{"formula": "In2Te2Se", "sg": "Cc, No. 9", "xc": "hybrid DFT (HSE06)", "calculated least direct gap [eV]": 1.70}